Computed values

pristine Mo(110), C atom (in C2H6N; bonded to 3 H and N; one of 2 alike) of the adsorbed product of the step Ti(NMe2)4 → Ti(NMe2)3* + NMe2*, θ = 0.89 nm⁻² by r2SCAN ΔSCF on r2SCAN+rVV10 geometries (remark: its lab check passed, but had no case like this; the product may have lower forms) → C 1s core-level binding energy (CLBE, Fermi-level reference, aligned to one measured peak) 285.49 eV